Calculated properties

BaPt₂GeBi (space group P2₁/m, #11) / DFT-r2SCAN / cell volume per atom: 23.5 Å3/atom
IrCo₂AgAl₄ (space group R3̄m, #166), (112̄0) surface, 8.4-Å-thick slab / DFT-HSE06 / computed electronic band gap: 0.00 eV
La₃TiAlS₇ (space group P6₃, #173) / DFT-r2SCAN / a: 10.12 Å / c: 6.288 Å
tetragonal SrNbO₃, (100) surface, 8.5-Å-thick slab / DFT-HSE06 (remark: doubtful: it includes the strain energy of another functional's geometry) / γ_surf: 1.35 J/m^2